First-principles data

When Ti on the Hf site (TiHf) in ordered Hf₀.₅Zr₀.₅O₂ [Pc, No. 7] (overall spin moment 0 μB when the defect charge is 0, 1 μB when it is -1) is calculated with DD-r²SCAN (remark: the host also self-traps holes; such barriers missed their lab check, and real ones can be far lower), the Marcus barrier for valence-band hole capture by the -1 charge state is 1.79 eV.
We ran r²SCAN on P on the C site paired with a missing C atom (PC–VC) in 4H-silicon carbide (C h site and C k site, spin polarization 1 μB at q=+2, 0 μB at q=+1, metastable atomic arrangement at q=+2) (remark: such barriers missed their lab check, and real ones can be far lower) and found that its Marcus barrier for conduction-band electron capture by the +2 charge state is 0.86 eV, its classical hole capture barrier at charge +1 from the configuration coordinate diagram is 0.01 eV and its Marcus barrier for valence-band hole capture by the +1 charge state is 0.01 eV.
We ran HISS on Si on the Hf site paired with a missing O atom (SiHf–VO) in monoclinic hafnium dioxide [P2₁/c, No. 14] (3-coordinate O site, mean O–Hf bond length 2.08 Å, spin-only moments 0 μB (charge +2) and 1 μB (charge +1)) (remark: one charge is never the lowest (negative U); the host also self-traps holes; such barriers missed their lab check, and real ones can be far lower) and found that its Marcus barrier for valence-band hole capture by the +1 charge state is 2.02 eV.
We ran HSE06 on Cd on Zr's site in monoclinic ZrO2 [P21/c] (net spin 1 μB at charge -1 and 0 μB at charge -2) (remark: one charge is never the lowest (negative U); the carrier changes its orbital on the way; the host also self-traps holes; such barriers missed their lab check, and real ones can be far lower) and found that its Marcus barrier for valence-band hole capture by the -2 charge state is 0.00 eV.
When Au on a lattice site paired with Bi on a lattice site (AuSi–BiSi) in silicon (Si) (net magnetization 3 μB (q = +1), 2 μB (q = 0), metastable geometry for q = 0) is calculated with HSE06 (remark: the spin is unsure; such barriers missed their lab check, and real ones can be far lower), the Marcus barrier for conduction-band electron capture by the +1 charge state is 1.79 eV, the classical hole capture barrier at charge 0 from the configuration coordinate diagram is 0.06 eV and the Marcus barrier for valence-band hole capture by the 0 charge state is 0.06 eV.
We ran DD-r²SCAN on a missing O atom (VO) in zircon-type ZrSiO₄ (overall spin moment 0 μB when the defect charge is 0, 1 μB when it is -1) (remark: such barriers missed their lab check, and real ones can be far lower) and found that its Marcus barrier for conduction-band electron capture by the 0 charge state is 0.02 eV.
We ran DD-r²SCAN on C on O's site next to P on Si's site in α-quartz SiO2 [P3221] (net spin 2 μB at charge +1 and 1 μB at charge 0) (remark: such barriers missed their lab check, and real ones can be far lower) and found that its Marcus barrier for valence-band hole capture by the 0 charge state is 2.43 eV.
When Ir on the Zn site (IrZn) in zinc(II) oxide (ZnO) (overall spin moment 0 μB when the defect charge is +3, 1 μB when it is +2) is calculated with DD-r²SCAN (remark: such barriers missed their lab check, and real ones can be far lower), the Marcus barrier for conduction-band electron capture by the +3 charge state is 0.28 eV, the classical hole capture barrier at charge +2 from the configuration coordinate diagram is 0.00 eV and the Marcus barrier for valence-band hole capture by the +2 charge state is 0.01 eV.